Calculated properties

monoclinic WO3 (P2_1/c), As(O) defect, 4e site, 2-fold W coordination, ⟨d⟩ = 1.91 Å by HSE06 (remark: this charge state isn't settled) => nearest-neighbour distance dNN of As (neighbour: O), charge +7 1.78 Å, off-center distance of the As dopant, charge state +7 2.08 Å
the reaction Rh(MeCp)(chd)* → Rh(cyclo[C(CH2)CHCHCHCH])(chd)* + H* on Rh(211) precovered with 1.7 (MeCp) per nm², 1.78 nm² cell, chd: 1,3-cyclohexadiene by harmonic transition-state theory on rev-vdW-DF2 (remark: this method missed its lab check on clean surfaces' barriers; the layer has a lower arrangement that the search missed; may be too fast, as any rise to the separated fragments isn't counted) => decadic logarithm of the reactive sticking coefficient at 300 °C in the absence of blocking by the layer 0.0
MoBr4* → MoBr3* + Br* on Mo(110) precovered with 3.6 C2H5/nm², lateral cell area: 1.12 nm² by harmonic transition-state theory on optB88-vdW//rev-vdW-DF2 (remark: the same calculation in rev-vdW-DF2 missed its lab check on clean surfaces' barriers; the saddle has no imaginary mode on a rigid slab; an earlier saddle may be higher; may be too fast, as any rise to the separated fragments isn't counted; further bonds break past the saddle) => decadic logarithm of the reactive sticking coefficient at 300 °C in the absence of blocking by the layer 0.0
baddeleyite-type HfO2, Nb(Hf) defect, charge 0, spin 1/2, about C1 symmetry, nucleus: O with 1 Nb at 2.00 Å and 2 Hf at 2.07 to 2.13 Å, 2.0 Å from the atom with the most spin by HSE06 (remark: the sign means little, as η is near 1) => CQ(¹⁷O) 1.44 MHz, η 0.98
monoclinic ZrO2 (P2_1/c), O(i) defect, net spin moment: 1 μB for charge -1, 0 μB for charge -2 by HISS (remark: one charge is never the lowest (negative U); the host also self-traps holes; such barriers missed their lab check, and real ones can be far lower) => hole capture barrier from Marcus theory (initial charge state -2) 0.07 eV
rhombohedral Bi2Se3 (R-3m), Ga(Bi) defect, Δμi = 0 for all elements, relative to the elemental phases by rev-vdW-DF2 with HSE06 band edges (remark: not checked against measurements) => midgap formation energy 0.12 eV, most stable charge state with the Fermi level at midgap 0.00 e
Si–Si bond cleavage in the SiGe cluster model SiF3-Si(GeH3)3 by OH⁻ in aqueous solution, 3 extra explicit H2O, [etchant] = 1 M, associative pathway by PBE0-D3(BJ)/SMD//B3LYP-D4 (remark: this method missed its lab check) => G_rel of the 1st TS (Si–O formation with 2-fold H transfer, 25 °C, separated reactants as reference) 44.0 kJ/mol, Gibbs energy change from the separated reactants to the first intermediate (adduct) at 25 °C -61.8 kJ/mol, G_rel(TS2) at 25 °C (Si–O bond making, isolated reactants = 0) -18.7 kJ/mol, relative free energy at 25 °C of the adduct formed as the second intermediate, with the sum of the isolated reactants set to zero -23.8 kJ/mol, relative Gibbs energy of transition state 3 (separated reactants = 0), Si–Si bond cleavage, 25 °C -4.6 kJ/mol, free energy of the third intermediate, with the bond cleaved and a new group attached to the centre, with respect to the isolated reactants at 25 °C -32.3 kJ/mol
the gas-phase ligand exchange ReCl5 + Zn(C2H5)2 → Re(C2H5)Cl4 + Zn(C2H5)Cl by ωB97M-V//ωB97X-D3(BJ) (ωB97X-V for some structures) (remark: not checked against measurements; strong spin-orbit coupling is left out) => enthalpy of reaction at 298 K -124.3 kJ/mol, ΔG of reaction at 100 °C and 1 bar -124.3 kJ/mol, ΔG of reaction at 200 °C and 1 bar -124.8 kJ/mol, ΔG of reaction at 300 °C and 1 bar -125.4 kJ/mol, ΔG of reaction at 400 °C and 1 bar -126.0 kJ/mol
substitutionally Ge-doped MgZnO2 (Pmc21, 12.5% of Mg sites, 2.6×10²¹ cm⁻³), ordered alloy, neutral dopants in a periodic supercell, undoped r2SCAN lattice parameters, without SOC by HSE06 on r2SCAN geometries (remark: not checked against measurements; the host is distorted throughout the cell; the conduction band edge is ill-defined) => ΔEC on doping, lowest sublevel of the split edge -2.457 eV, CB-edge spectral weight in the lowest split level 30 %, ΔE of the second-lowest split CBM level (doped minus undoped) 0.810 eV, spectral weight of the second-lowest sublevel of the split CBM 63 %
HCOOH* → CHOH* + O* step on an Ir(111) slab with 2.5 Me-amd per nm² already adsorbed, 1.61 nm² cell, Me-amd: N,N'-dimethylacetamidinate by r2SCAN+rVV10//rev-vdW-DF2 (remark: the same calculation in rev-vdW-DF2 missed its lab check on clean surfaces' barriers) => intrinsic activation energy of the surface step, from the adsorbed reactant 0.85 eV, reverse Ea relative to isolated adsorbed products 0.56 eV
α-quartz SiO2, (C(Si)–H(i)) defect complex, spin-polarized, total moment 0 μB at charge state +1 and 1 μB at charge state 0, not the lowest-energy structure but a metastable one at charge state 0 by r2SCAN (remark: one charge is never the lowest (negative U); one vibration describes it poorly; such values missed their lab check) => Huang–Rhys factor for lattice relaxation after the charge-state change 0 → +1, evaluated in charge state +1 39, ħΩ (charge +1, +1/0 configuration coordinate) 65 meV, Huang–Rhys factor for lattice relaxation after the charge-state change +1 → 0, evaluated in charge state 0 26, ħΩ (charge 0, +1/0 configuration coordinate) 69 meV, emission FWHM at 0 K for hole capture in charge state 0 0.79 eV
decomposition of AlCl3* to AlCl2* + Cl* over aluminum-terminated Al3Ta(110) with preadsorbed bromine (7.2 atoms/nm²), lateral cell area: 1.4 nm² by r2SCAN+rVV10//rev-vdW-DF2 (remark: the same calculation in rev-vdW-DF2 missed its lab check on clean surfaces' barriers; the layer has a lower arrangement that the search missed; the surface itself rearranges; may include a further rebuilding of the surface; any barrier to entering the layer is left out) => ETS − E(gas-phase reactant) -0.34 eV
interstitially incorporated Ag in amorphous ZrSiO4, ensemble mean over amorphous models, lowest-energy site in each by DD-PBE0 on r2SCAN geometries (remark: not checked against measurements; a learned potential made the glass) => charge-state transition level (+2/+1) referenced to the VBM 1.06 eV
antipolar orthorhombic (Pbca) Hf0.5Zr0.5O2 doped with 6.25 cat.% Ca, charge-compensated by oxygen vacancies on 3.12% of the O sites, in-plane cell vectors of the polar phase's (111) plane scaled by 0% biaxial strain, own orientation of lowest energy, one special quasi-random Hf15Zr15Ca2O62 cell by r2SCAN+rVV10 (remark: not checked against measurements) => ΔE relative to the polar Pca2_1 film -17.4 meV per formula unit
a Ge dangling bond (backed by two Si and one Ge) with added Cl near the interface of SiO2 on relaxed Si0.5Ge0.5(001), 0.5 Å into the Si0.5Ge0.5 from interface 2 by HSE06 (remark: one site in one model; the site was built around H, so may be tight; a lower structure may be missing; not checked against measurements) => binding energy of Cl relative to a free Cl atom (positive if bound), charge state 0 before and after binding 3.25 eV, binding energy relative to an isolated Cl atom (positive if bound) with the Fermi level at the valence band maximum of Si0.5Ge0.5 3.25 eV, binding energy relative to an isolated Cl atom with the Fermi level at midgap of Si0.5Ge0.5 (positive = bound) 2.93 eV, binding energy relative to an isolated Cl atom with the Fermi level at the conduction band minimum of Si0.5Ge0.5 (positive = bound) 2.46 eV
initially unpassivated cubic TaN(100) with oxygen adsorbed to an areal density of 5.2 atoms/nm², reaction 1/2 O2(g) → O(surface), A = 0.77 nm² per surface cell by rev-vdW-DF2//r2SCAN+rVV10 (remark: not checked against measurements; a rebuilt layer, which a real surface needn't reach; the starting surface has a lower form) => mean reaction energy between zero coverage and this coverage -3.97 eV, mean energy of reaction for raising the coverage from 2.6 per nm² to this value -4.13 eV